First-principles data

bare TiN(100) vs. amorphous HfO₂ (6.7 OH nm⁻²), initial uptake of tetrakis(dimethylamido)hafnium after the inhibitor butanal (100 Pa; a full layer wherever it stays), precursor pressure of 10 Pa
functional: transition-state theory on rev-vdW-DF2//r²SCAN+rVV10 (no better than guessing on published processes)
remark: this method missed its lab check on sticking probabilities; first steps on ideal surfaces, not a film's selectivity; one patch of a glass that a learned potential made; this approach missed its lab check on selectivity; uptake on HfO2 is rough; uptake on TiN(100) may be too low
log10 of the uptake rate on TiN(100) over that on HfO2 (150 °C): -51.9
log10 of the uptake rate on TiN(100) over that on HfO2 (250 °C): -44.1
log10 of the uptake rate on TiN(100) over that on HfO2 (350 °C): -38.7